Calculated properties

With r2SCAN+rVV10, we obtain for C<sub>8</sub>H<sub>14</sub>CaCl<sub>2</sub>N<sub>6</sub>O<sub>4</sub> in P-1 a mean Ca Bader volume of 12.2 Å^3, a mean C Bader volume of 7.9 Å^3, a mean O Bader volume of 18.3 Å^3, a mean N Bader volume of 15.7 Å^3, a mean H Bader volume of 3.6 Å^3 and a mean Cl Bader volume of 34.7 Å^3.
Calculations on Ba<sub>2</sub>ZnSi in Amm2 with r2SCAN yield a mean Ba Bader volume of 33.4 Å^3, a mean Zn Bader volume of 31.0 Å^3 and a mean Si Bader volume of 37.7 Å^3.
With r2SCAN+rVV10, we obtain for Ba<sub>3</sub>Au<sub>4</sub>Bi<sub>2</sub> in C2/m a mean Ba Bader volume of 27.4 Å^3, a mean Au Bader volume of 30.6 Å^3 and a mean Bi Bader volume of 36.4 Å^3.
With r2SCAN, we obtain for Li2O in P42/mnm a mean Li Bader volume of 3.2 Å^3 and a mean O Bader volume of 21.6 Å^3.
With r2SCAN, we obtain for MnPd<sub>3</sub>Sn in C2/c a mean Mn Bader volume of 11.4 Å^3, a mean Pd Bader volume of 17.4 Å^3 and a mean Sn Bader volume of 16.4 Å^3.
With r2SCAN+U, we obtain for KGaPu2Cl8 in P2/m a mean K Bader volume of 21.6 Å^3, a mean Ga Bader volume of 24.8 Å^3, a mean Pu Bader volume of 21.1 Å^3 and a mean Cl Bader volume of 35.9 Å^3.
With r2SCAN, we obtain for ScNiRuAl in F-43m a mean Sc Bader volume of 9.4 Å^3, a mean Ni Bader volume of 16.3 Å^3, a mean Ru Bader volume of 23.1 Å^3 and a mean Al Bader volume of 7.7 Å^3.
Calculations on Ti<sub>6</sub>O in P-31c with r2SCAN yield a mean Ti Bader volume of 16.1 Å^3 and a mean O Bader volume of 9.7 Å^3.
With r2SCAN, we obtain for orthorhombic perovskite rubidium niobate a mean Rb Bader volume of 19.6 Å^3, a mean Nb Bader volume of 9.6 Å^3 and a mean O Bader volume of 13.3 Å^3.
Calculations on AgPtF<sub>4</sub> in I4/mcm with r2SCAN yield a mean Ag Bader volume of 17.8 Å^3, a mean Pt Bader volume of 16.1 Å^3 and a mean F Bader volume of 12.6 Å^3.
With r2SCAN, we obtain for MnFePd<sub>4</sub> in Cmmm a mean Mn Bader volume of 10.4 Å^3, a mean Fe Bader volume of 10.8 Å^3 and a mean Pd Bader volume of 16.4 Å^3.
With r2SCAN, we obtain for CuAgSb in I4/mmm a mean Cu Bader volume of 12.6 Å^3, a mean Ag Bader volume of 18.9 Å^3 and a mean Sb Bader volume of 25.1 Å^3.